First-principles data

CK2Mn3O11V2 (space group P6_3/m) by r²SCAN+U -> K/μ 2.24, longitudinal wave speed cL 5.96 km s⁻¹, shear wave velocity 3.15 km s⁻¹, Debye sound velocity vD 3.52 km s⁻¹, θD 438 K, amorphous limit of the lattice thermal conductivity 1.2 W m⁻¹ K⁻¹